First-principles data

Task: estimate the r2SCAN+rVV10 result for monoclinic (P21/c) HfO2 with Si on 6.25% of the cation sites (clamped to the polar phase's (001) plane at 0% biaxial strain, in its own lowest orientation, one quasi-random Hf30Si2O64 cell).
Answer: average AIM (Bader) charge of Si 3.30 e, average AIM (Bader) charge of Hf 2.72 e and average AIM (Bader) charge of O -1.38 e

Q: What does LDA give for w-GaN:Lu with Lu at 33.3% of cation sites (film orientation (0001), -2% biaxial strain, single quasi-random Ga₃₂Lu₁₆N₄₈ supercell, mono-domain) (remark: not checked against measurements)?
A: The elastic tensor component C11 is 276 GPa, the elastic tensor component C12 is 150 GPa, the elastic tensor component C13 is 132 GPa, the elastic tensor component C33 is 267 GPa and the elastic tensor component C44 is 57 GPa.

Task: estimate the r2SCAN+rVV10 result for an Ag-on-In substitution (Ag_In) in ZB InP (remark: the spin is unsure).
Answer: number of unpaired electrons (q = -1) 1 and number of unpaired electrons (q = -2) 0.0

Q: What does r²SCAN give for S substituting for Sc at the Σ5 (310)[001] symmetric tilt grain boundary in L1_2-Al₃Sc (solute coverage of one atom per 1.06 nm²) (remark: not checked against measurements; the solute relaxes over 1 Å off that site)?
A: The E_seg,min (from a substitutional site in bulk Al₃Sc, negative if bound) is -1.74 eV.

Task: estimate the r2SCAN ΔSCF on r2SCAN+rVV10 geometries result for a surface Zn atom (bonded to 3 O, and to N of the adsorbate; 1.0 Å below the adsorbate-free surface's top heavy atom) beside intact adsorbed SiMe2(NMe2)2 on non-crystalline InGaZnO₄ carrying 6.9 OH per nm² of surface (at a coverage of 0.86/nm²) (remark: its lab check passed, but had no case like this; one small patch, and a learned potential made the glass; the surface is metastable, as it has a lower form; a bond of the surface opens).
Answer: binding energy offset of the zinc 2p3/2 photoemission peak from the substrate's own peak -0.03 eV, initial-state component of the Zn 2p3/2 binding energy shift with respect to the substrate line -0.13 eV and screening component of the substrate-referenced zinc 2p3/2 binding-energy shift 0.10 eV

Task: estimate the optB88-vdW//rev-vdW-DF2 result for the elementary step CH₃N(C)CH₂C* + O* → CH₃N(C)CHC* + OH* on Ni(111) (remark: the same calculation in rev-vdW-DF2 missed its lab check).
Answer: energy barrier measured from the isolated adsorbed reactants 1.12 eV

Q: What does harmonic transition-state theory on r2SCAN+rVV10//rev-vdW-DF2 give for the surface reaction SiCl₂I₂(ads) → SiCl₂I(ads) + I(ads) on C49-TiSi₂(021) with Si termination (lattice parameters a < c < b) (remark: the same calculation in rev-vdW-DF2 missed its lab check on barriers; the surface itself rearranges; a bond is so stretched that an adsorbate may be little more than its pieces)?
A: The base-10 logarithm of the per-site reverse rate constant in s⁻¹ at 300 °C and unit coverages is -2.4.

Task: estimate the DD-r2SCAN result for a Sc substitutional (Sc_Si) in diamond cubic Si (No. 227) (spin state with total moment 0 μB for defect charge +1 and 1 μB for defect charge 0, metastable form of the defect at charge 0) (remark: it has rearranged away from the named sites; such barriers missed their lab check, and real ones can be far lower).
Answer: Marcus activation energy for electron capture by the defect in charge state +1 1.65 eV and E_b (Marcus), hole capture, q = 0 0.30 eV

Q: What does one-shot HSE06 on r2SCAN+rVV10 orbitals and geometries give for a freestanding (011)-oriented monoclinic HfO₂ (P21/c) thin film with a thickness of 8 cation layers (3 O per face in a 37 Å² surface unit cell, each replaced with 2 F) (remark: this method missed its lab check; the k-mesh can miss a band edge)?
A: The ionisation energy I from bulk E_v (mean of top and bottom faces) is 10.49 eV.

Task: estimate the PBEsol ΔSCF on r2SCAN+rVV10 geometries result for an N atom (in C6H18HfN3; bonded to 2 C and Hf, and to Zn of the surface; one of 2 alike) of the adsorbed product of the step O-H* + Hf(NMe2)4 → O-Hf(NMe2)3* + HNMe2 on hydroxylated w-ZnO(0001) with a bridging OH coverage of 5.6 nm⁻² (at a coverage of 0.92/nm²) (remark: not checked against measurements; the slab has an unscreened polarization field; the product may have lower forms).
Answer: core-level shift (CLS) of N 1s referenced to the N atom with 2 C and one Hf as nearest neighbors in an isolated Hf(NMe2)4 molecule -2.01 eV

Task: estimate the rev-vdW-DF2//r2SCAN+rVV10 result for the reaction O-[C4H12NSi]* + Ru(EtCp)2 → O-Ru(EtCp)* + [C4H12NSi]EtCp* (Ru(EtCp)2 = bis(ethylcyclopentadienyl)ruthenium) at a full inhibitor layer of bis(dimethylamino)dimethylsilane (bound by SiMe2(NMe2)2 + H* → SiC4H12N* + C2H7N; 2.0 per nm²), less one molecule per cell, on non-crystalline TiO₂ with 4.1 surface OH groups per square nanometer (1.46 nm² supercell) (remark: not checked against measurements; one patch of a glass that a learned potential made).
Answer: reaction energy from the separated reactants to the adsorbed products 1.97 eV

Q: What does scalar-relativistic PBE0 give for a pair of neutral Zn and Sr atoms in vacuum (lowest electronic state found, head-on collision, vs. center-of-mass energy) (remark: not checked against measurements)?
A: The classical turning point at 1 eV is 2.631 Å, the classical turning point at 3 eV is 2.182 Å, the classical turning point at 10 eV is 1.711 Å, the classical turning point at 30 eV is 1.368 Å, the classical turning point at 100 eV is 1.058 Å and the classical turning point at 300 eV is 0.817 Å.